r2SCAN+rVV10 run on Al2 Bi1 Sb1 [I-42d], (110) surface plane, d_slab = 4.4 Å finished: γ_surf = 0.56 J/m2
LDA run on Bi2 Ge1 Se4 [R3m] finished: cell volume per atom = 25.5 Å³ per atom
GW (G0W0 from r2SCAN) run on GaBN2 [P3m1] finished: theoretical band-gap energy = 4.94 eV
AM05 run on Cu1 Mg1 P1 [P63mc], (10-10) surface plane, d_slab = 10.2 Å finished: workfunction = 4.11 eV
HSE06 run on wurtzite ZnS, Cr-for-Zn substitution (CrZn), 1-in-18 replacement finished: theoretical largest gap near EF = 1.099 eV, theoretical energy gap between occupied and unoccupied states = 1.093 eV, total magnetic moment per cell = 4 μ_B, maximum site-projected spin moment = 3.604 μ_B [experiment: undoped ZnS (2H, P63mc): band gap = 3.91 eV (2 K, gap at Gamma)]
r²SCAN run on S3 Sn1 Te1 W1 [Imm2] finished: cell volume per atom = 26.9 Å³ per atom
r²SCAN run on MgCd2Te3 [P3m1], neutral Li interstitial, 36-atom cell finished: largest host-atom relaxation distance = 0.128 angstrom
HISS run on In1 Pt1 Y2 [P4/mmm], (110) surface plane, d_slab = 7.5 Å (remark: doubtful: it includes the strain energy of another functional's geometry) finished: γ_surf = 1.06 J/m2
r²SCAN run on Al4 Co1 Cu3 [P4/mmm] finished: electronic DOS in a window of about ±0.4 eV centered on the Fermi energy = 0.207 states/eV per atom, spin polarization near the Fermi level = -1.82 %, maximum site-projected spin moment = 0.840 μ_B
SCAN+rVV10 run on Ge1 I6 Mn2 [P-31m] (remark: not the ground state; doubtful: it includes the strain energy of another functional's geometry) finished: E_f = -0.84 eV atom⁻¹
r2SCAN+D3(BJ)-ATM run on Ca2Ag6Zn [P-3m1], (0001) surface, 12.1 Å film (remark: doubtful) finished: electronic DOS in a window of about ±0.2 eV centered on the Fermi energy = 0.291 states/eV per atom
HSE06 run on Ca1 In2 Pd1 [Cmcm] finished: theoretical band-gap energy = 0.00 eV
r²SCAN run on Mo2 Nb1 Si4 V3 [Amm2] finished: cell volume per atom = 13.9 Å³ per atom
r2SCAN+D3(BJ)+SOC run on Na3HgF6 [R3], Au substituting for Hg, 1 in 4 (remark: doubtful: it includes the strain energy of another functional's geometry) finished: energy of substitution = -0.61 eV
PBEsol run on K2 O4 U1 [I4/mmm], (001) surface plane, d_slab = 6.6 Å finished: theoretical band-gap energy = 1.98 eV
r2SCAN+D3(BJ)+SOC run on As1 Ba1 Cu1 [I41md] (remark: doubtful: the gap is so narrow that the bands may be inverted) finished: me* = 0.10 m_0
HSE06 run on InGaZnO4 [R3m], Cd substituting for In, 1 in 4 (remark: doubtful: it includes the strain energy of another functional's geometry) finished: energy of substitution = 3.71 eV
HSE06 run on Nb2 Ni1 S4 Se2, Sb-for-S substitution (SbS) (next to 3 Nb) in a sheet, 1-in-12 replacement (remark: doubtful) finished: workfunction = 5.12 eV
BEEF-vdW run on Ru5 Y1 Zr4 [P4/mmm] (remark: doubtful: it includes the strain energy of another functional's geometry) finished: E_f = -0.63 eV atom⁻¹
rVV10 run on 6R-TaS2 [R3m], F substituting for S (site 4 of 4), 1 in 16 finished: energy of substitution = -1.72 eV
HSE06+D3(BJ) run on S6 Ti1 Zr2 [P-3m1], P-for-S substitution (PS) (site 2 of 3), 1-in-24 replacement finished: theoretical largest gap near EF = 0.872 eV, theoretical energy gap between occupied and unoccupied states = 0.000 eV
HSE12s run on Rh3Bi2S2 [I213], Br substituting for S, 1 in 8 (remark: doubtful: the cells may differ in a second way, such as a distortion that only some of them made, so their differences needn't come from the stated change) finished: electronic DOS in a window of about ±0.4 eV centered on the Fermi energy = 0.329 states/eV per atom
rev-vdW-DF2 run on Be1 Hg5 Te6 [Cm], Au-for-Hg substitution (AuHg) (site 1 of 3), 1-in-15 replacement (remark: doubtful: it includes the strain energy of another functional's geometry) finished: energy of substitution = 0.53 eV
vdW-DF3-opt1 run on Al1 Nb1 O7 Sc2 [Cm], (010) surface plane, d_slab = 13.3 Å (remark: doubtful: it includes the strain energy of another functional's geometry) finished: γ_surf = 1.39 J/m2
HSE06 run on P1 Pd6 Sb2 [P-62m], (10-10) surface plane, d_slab = 6.0 Å (remark: doubtful: it includes the strain energy of another functional's geometry) finished: γ_surf = 0.80 J/m2
HSE06 run on Ba1 O1 Sb2 Sr3 [I4mm], (100) surface plane, d_slab = 5.0 Å finished: electron affinity = 1.47 eV
r2SCAN+rVV10 run on Ga4SeS3 [C2/m], Pb substituting for Ga (site 4 of 4), 1 in 24 finished: total magnetic moment per cell = 1 μ_B, maximum site-projected spin moment = 0.147 μ_B
PET-OMat-S+D3(BJ) (machine-learned potential) run on BeTe [R-3m], As substituting for Te, 1 in 26 finished: energy of substitution = 0.57 eV
HISS run on Fe1 Pt4 [I4/m] (remark: doubtful: the cells may be in different spin or electronic states, so their differences needn't come from the stated change) finished: magnetization M = 1.05 Bohr magnetons per atom
SCAN run on Bi2 Ge2 Mg1 Pt7 [Fmmm], Sb-for-Ge substitution (SbGe), 1-in-4 replacement (remark: doubtful: it includes the strain energy of another functional's geometry) finished: energy of substitution = -0.04 eV
r²SCAN run on HgCd2 [I4/mmm], (001) surface, 13.0 Å film finished: average nearest-neighbor distance = 2.977 angstrom, slab thickness between the outermost nuclei = 11.64 angstrom, separation of the closest pair of atoms = 2.910 angstrom
HSE12 run on Cr1 Ge2 Li1 O6 [C2/c], (001) surface plane, d_slab = 10.2 Å (remark: doubtful: it includes the strain energy of another functional's geometry) finished: γ_surf = 1.26 J/m2